Within r2SCAN, AlRu2Sc3 (space group P4/mmm) is found to have a phonon-limited resistivity at 300 K of 10 μΩ cm. Mo3W2Ta (space group P4/mmm) was studied in r2SCAN, where its phonon-limited resistivity at 300 K equals 5 μΩ cm.